compound & symmetry & system & theory & static dielectric constant \\
\hline
NaLi₂AgI₄ & #121 & -4.5% uniaxial deformation along [110] & GGA-PBEsol & 5.2 \\
Na₂MgSiSe₄ & #121 & lattice fixed to that of Na₂CdSiSe₄ & r²SCAN & 14.2 \\